DFT results

transition-state theory on HSE06-D3(BJ)//r2SCAN+rVV10 predicts that the reaction O-H* + Ru(EtCp)2 → O-Ru(EtCp)* + EtCpH (Ru(EtCp)2 = bis(ethylcyclopentadienyl)ruthenium) at a full inhibitor layer of (dimethylamino)trimethylsilane (bound by SiMe3(NMe2) + H* → SiC3H9* + C2H7N; 2.5 per nm²) on amorphous Si₂N₂O slab bearing NH₂ (1.7 nm⁻²), OH (3.4 nm⁻²) and NH (3.4 nm⁻²) (1.18 nm² surface unit cell, gas-phase pressure of 10 Pa) (remark: not checked against measurements; from a constrained structure, not a true saddle; its edge-sharing tetrahedra may be unusually reactive; one patch of a glass that a learned potential made; the final products' energy is unknown; the slab has a lower form; with estimated vibrations) has a log10 of the net rate per site in s⁻¹ at 150 °C, ignoring competing reactions of -54.2, a log10 of the net rate per site in s⁻¹ at 250 °C, ignoring competing reactions of -44.1 and a log10 of the net rate per site in s⁻¹ at 350 °C, ignoring competing reactions of -37.3. transition-state theory on optB88-vdW//r2SCAN+rVV10 gives the reaction [C4H9S]* + Ru(C6H6)(chd) → [C4H9S]Ru(C6H6)* + chd (Ru(C6H6)(chd) = (benzene)(1,3-cyclohexadiene)ruthenium) at a full inhibitor layer of butanethiol (bound by BuSH → C4H9S* + ½ H2; 6.1 per nm²) on bare Cu(111) (1.48 nm² cell, gas at 10 Pa) (remark: not checked against measurements; from a constrained structure, not a true saddle; with estimated vibrations) a decadic logarithm of the rate coefficient in s⁻¹ for reaction out of the adsorbed state at 250 °C of -62.1. r2SCAN+rVV10 predicts that bis(acetylacetonato)dioxomolybdenum adsorbed on a full inhibitor layer of aniline (bound by aniline → C6H6N* + ½ H2; 4.5 per nm²) on bare TiN(100) (1.78 nm² cell) (remark: not checked against measurements; its electronic state is in doubt) has an energy change on adsorption of the intact molecule (negative if bound) of -0.68 eV. transition-state theory on ωB97M-V//r2SCAN+rVV10 predicts that HfCl4 adsorbed on a full inhibitor layer of FC6H4NH2 (bound by FC6H4NH2 + OH* → C6H5NF* + H2O; 3.3 per nm²) on amorphous HfO₂ with 6.7 OH/nm² (1.19 nm² surface unit cell, gas-phase pressure of 10 Pa) (remark: not checked against measurements; it binds more strongly between the inhibitors; one patch of a glass that a learned potential made; rates may be too high at low temperature; with estimated vibrations) has a lg θeq for molecular adsorption at 250 °C, with no reactions considered of -6.2.